DFT results

| Crystal | Space group | Case | Method | Result |
|---|---|---|---|---|
| Sr2Ir3AgGa4 | P-4m2 | neutral Ir vacancy (4-fold site), 30-atom cell, from the pure elements | MACE-MPA-0 (machine-learned potential) | ΔE_f 0.72 eV |
| K₂MgH₃F(001) surface | Immm, #71 | t_film = 13.3 Å | HSE06 | surface energy per unit area 0.13 J m-2 |